First-principles data

hexagonal Ti2TaN3 (10-12) in P6_3/mmc by r2SCAN meta-GGA -> E_surf 2.27 J m-2
trigonal Sr3Ga3Ge2SbO14 (10-10) in P321 by r2SCAN meta-GGA -> E_vac − E_VBM 6.25 eV
tetragonal Cu5Mg9BeAl5Te20 in I-4 by r2SCAN+rVV10 -> net magnetization 0.00 Bohr magnetons per atom
orthorhombic Ni2Pt7 (1 1 0) in Immm by r2SCAN meta-GGA -> WF 5.45 eV
orthorhombic La2NiC (0 1 0) in Cmcm by r2SCAN meta-GGA (remark: on the LaC side of (010), C next to C and La, H to C) -> energy of dissociatively adsorbed CH4 with adjacent fragments, using the r²SCAN functional -2.38 eV
wurtz-kesterite Ag2ZnSiS4 by HSE06 hybrid DFT -> computed electronic band gap 2.96 eV [experimental value: optical gap = 3.28 eV]
Ni3Ga2Ge in P6/mmm by r2SCAN meta-GGA -> calculated density 7.75 g/cm3, atomization energy per atom 4.24 eV per atom, density of states at the Fermi level 0.533 per eV per atom
ThCr2Si2-type SmCo2P2 by r2SCAN meta-GGA -> average volume per atom 14.3 Å³/atom